[PBEsol] La3Ag3In (P-1), (001) surface, 14.6 Å film: workfunction = 3.2 eV
[PBEsol] Sc₃Te₂Se₂(001) slab (C2/m), 13.6-Å-thick slab: workfunction = 4.5 eV
[PBEsol] HfSc₅N₄(100) slab (C2/m), 20.2-Å-thick slab: workfunction = 2.8 eV
[HSE06] W₅Ta₂(0001) slab (R-3m), 12.9-Å-thick slab: workfunction = 4.3 eV